CaCuO$_{2}$ (calcium copper oxide) [Cmmm, #65], temperature: 300 K by r²SCAN => 50% quantile of the κ$_{L}$-weighted phonon frequency distribution for a 100 nm grain size 129 1/cm, 90% quantile of the κ$_{L}$-weighted phonon frequency distribution for a 100 nm grain size 322 1/cm